First-principles data

near-interface V_Si in the HfO2/SiO2/Si(110) gate stack, 0.6 Å into the Si from interface 4, the lower (110) face of Si against SiO2, at a site bonded to 1 O + 3 Si by HSE06 (remark: one site in one model; one charge is only metastable; the defect moves or rebonds away from this site; includes a wider rearrangement of the stack; not converged with the cell's size; this method missed its lab check) => defect level (-1/-2) above E_V of silicon 1.14 eV, distance of the (-1/-2) trap level below E_C of Si -0.01 eV, trap energy E_T − E_V for the -1/-2 transition, with respect to the a-HfO2 valence band 3.72 eV, E_CBM(a-HfO2) − ε(-1/-2) 1.83 eV, trap energy E_T − E_V for the -1/-2 transition, with respect to the a-SiO2 valence band 4.73 eV, E_CBM(a-SiO2) − ε(-1/-2) 2.74 eV